formula & case & theory & result \\
\hline
initial complex of WO2Cl2 with AlH(CH3)2 on the gas-phase ligand-exchange pathway to WH(O)2Cl + Al(CH3)2Cl & in the singlet electronic state & ωB97X-D3(BJ) & W-Cl distance (bond that the reaction breaks) 2.30 Å; W-Cl Mayer bond order (bond that the reaction breaks) 1.09; Al-H distance (bond that the reaction breaks) 1.87 Å; Al-H Mayer bond order (bond that the reaction breaks) 0.26; W-H distance (bond that the reaction forms) 1.80 Å; W-H Mayer bond order (bond that the reaction forms) 0.66 \\
gas-phase conversion of WCl$_4$F$_2$ to WCl$_3$F$_3$ via protonolysis by HF with release of HCl & - & ωB97X-D3(BJ) & W-Cl distance (reacting bond in the first reactant) 2.27 Å; W-Cl Mayer bond order (reacting bond in the first reactant) 1.15; Hirshfeld charge on the W in the first reactant 0.70 e; H-F distance (reacting bond in the second reactant) 0.93 Å; H-F Mayer bond order (reacting bond in the second reactant) 0.97 \\